Computed values

When the (11-20) InAl2PSb2 surface (space group P3m1, trigonal) (4.3 Å thin film) is calculated with HSE06, the VBM depth below vacuum is 5.7 eV.
We ran PET-OMat-S (machine-learned potential) on a neutral vacancy on the aluminum sublattice (V_Al) (site 3 of 3) in GaAl3As2Sb2 (space group R3m, rhombohedral) (32-atom supercell, referenced to the pure elements) and found that its defect formation energy is 2.4 eV.
We ran SCAN+rVV10 on radium substituting for cesium (Ra_Cs) in CsBF4 (space group Pnma, orthorhombic) (substitution level 1/4) (remark: doubtful: it includes the strain energy of another functional's geometry) and found that its energy of substitution is 1.3 eV.
When the (10-10) Sr3AuIn3Ge2 surface (space group P-62m, hexagonal) (13.0 Å thin film) is calculated with vdW-DF3-opt2 (remark: doubtful: it includes the strain energy of another functional's geometry), the surface energy per unit area is 0.8 J/m2.
We ran LDA (VWN) on Ba2SrPd (space group Immm) (remark: doubtful) and found that its Fermi-surface average of v_F is 2.882 10⁵ m/s.
We ran HSE06 on vanadium substituting for tin in Ta3Sn (space group Pm-3n, cubic) (substitution level 1/8) and found that its density of electronic states g(E) within roughly 0.4 eV on either side of the Fermi level is 0.723 states/eV per atom.
We ran MACE-MPA-0+D3(BJ) (machine-learned potential) on Ba2Sr2PBr5 (space group Immm, orthorhombic) and found that its average volume per atom is 35 Å^3/atom.
We ran PBEsol on the (1 1 0) Mg3Zn2In surface (space group P4/mmm, tetragonal) (4.6 Å thin film) and found that its work function φ is 3.9 eV.
When Hf3Zr3GaBi2 (space group P-62m, hexagonal) is calculated with LAK, the density of electronic states g(E) within roughly 0.4 eV on either side of the Fermi level is 0.375 states/eV per atom.
We ran r2SCAN on the (0 0 1) PbSn2S2Se surface (space group Cmc21, orthorhombic) (8.8 Å thin film) and found that its VBM depth below vacuum is 4.8 eV.
When ordered ScP0.5Sb0.5 (space group P4/mmm, tetragonal) is calculated with HISS, the calculated electronic band gap is 0.0 eV.
When hafnium substituting for niobium (Hf_Nb) in NbTe4 (space group C2/c, monoclinic) (substitution level 1/6) is calculated with r2SCAN (remark: doubtful: it includes the strain energy of another functional's geometry), the energy of substitution is -1.2 eV.
When Zr substituting for W (15-fold site) in W5Si3 (space group C2/c) (1 in 20) is calculated with r2SCAN (remark: doubtful: a label or description may not fit the structure that was computed), the cell parameter a is 10.86 Å.
We ran SevenNet-l3i5 (machine-learned potential) on PbCuF4 (space group C2/m, monoclinic) and found that its average volume per atom is 16 Å^3/atom.
When a neutral Cl interstitial in Rb2NaIrCl6 (space group I4/m) (30-atom cell) is calculated with HSE06, the calculated largest spacing between adjacent energy levels near the Fermi level is 2.291 eV, the calculated energy of the lowest unoccupied state relative to the highest occupied state is 0.252 eV, the total magnetic moment per cell is 1 Bohr magnetons and the maximum site-projected spin moment is 0.268 Bohr magnetons.
We ran PET-MAD-S 1.6 (machine-learned potential) on neutral carbon in an interstitial position (C_i) in cubic ScN (in the nitrogen-rich limit, using a cell of 32 atoms) and found that its defect formation energy is 5.2 eV.